the gas-phase reaction [RhCl(cod)]2 → 2 RhCl(cod), cod: 1,5-cyclooctadiene; PBE0-D3(BJ) (remark: not checked against measurements); ΔH_diss at 298 K: 225.5 kJ mol⁻¹; entropy of reaction at 298 K and 1 bar: 214 J/(mol K)
gas-phase reaction [GaMe2(OAc)]2 → 2 GaMe2(OAc); CCSD(T)//PBE0-D3(BJ) (remark: not checked against measurements); ΔH_diss at 298 K: 79.0 kJ mol⁻¹